First-principles data

## KLaS2 (#166), ε_biax = +3% in the (0001) plane
PBEsol results
elastic strain energy: 13.64 meV per atom
mean in-plane stress σ∥ (positive = tensile): 2.562 GPa